DFT results

GGA-PBEsol gives NOZr₄ (I4₁md, #109) ([001] axis strained uniaxially by -1%) a mean atomic volume of 16 Å³ per atom.
r2SCAN meta-GGA gives C₃Ti₃Zr (Cmcm, #63) a mean atomic volume of 12 Å³ per atom.